Simulation summary

Q: What does rev-vdW-DF2 give for the zirconium platinum silicide Zr4PtSi (space group No. 124)?
A: The D(E) averaged from about 0.4 eV below to about 0.4 eV above EF is 1.033 states/eV per atom.

Task: estimate the HSE06 hybrid DFT result for TiMo3N4 (space group P63/mmc).
Answer: D(E) averaged from about 0.4 eV below to about 0.4 eV above EF 0.373 states/eV per atom, G_Hill 177.9 GPa, Hill-averaged Young's modulus 460.2 GPa, stiffness matrix element C11 513.6 GPa, stiffness matrix element C12 315.1 GPa and stiffness matrix element C13 211.6 GPa

Q: What does vdW-DF3-opt2 give for the (100) surface of TiCuGeSi (space group P4/nmm) (9.0 Å film)?
A: The E_vac − EF is 4.79 eV.

Q: What does DFT (PBEsol) give for Tl2InWO3F3 (space group No. 146) (remark: doubtful)?
A: The directionally averaged hole effective mass (harmonic mean) is 0.911 mₑ.